Formula	Symmetry	Case	Theory	Remark	Result
Rb3TcO4	I-42m	-	HSE	-	density 4.008 g/cc; average nearest-neighbor distance ⟨d_NN⟩ 2.181 Å; a 6.414 Å; unit-cell parameter c 8.425 Å; mean nearest-neighbour (NN) distance of rubidium for a coordination number of 4 2.824 Å
La₂Rh₄InSn₃	P4̄m2, No. 115	Inᵢ[0] defect, 30-atom supercell, elemental reference states	HSE	doubtful: it includes the strain energy of another functional's geometry	defect formation energy 1.84 eV
hexagonal UPt₃(101̄0) slab	-	9.8 Å thick film	GGA-PBEsol	-	WF 3.95 eV
Ta₄Te₅Se	Pm, No. 6	-	SOGGA	doubtful: it includes the strain energy of another functional's geometry	formation energy -0.41 eV per atom
LaSb₅O₁₂	R3̄m, No. 166	Sc_La defect, 1 in every 4 substituted	GGA-PBEsol	-	substitution energy 2.41 eV
Ge₂Si₃C₅	-	two-dimensional structure	HSE	-	density of electronic states g(E) within roughly 0.4 eV on either side of the Fermi level 0.084 states/eV per atom
Nb₅Mo(010) slab	Cmmm, No. 65	20.5 Å thick film	PBEsol+DMFT	-	largest paramagnetic-state d-shell local moment at long times 0.146 μB; highest instantaneous on-site magnetic moment of the d electrons 1.775 μB; quasiparticle mass enhancement 1.111
Hf₂Ti₂Al₃	Cmmm, No. 65	Al_Ti[0] defect, supercell size: 28 atoms	HSE	-	density of electronic states g(E) within roughly 0.4 eV on either side of the Fermi level 0.429 states/eV per atom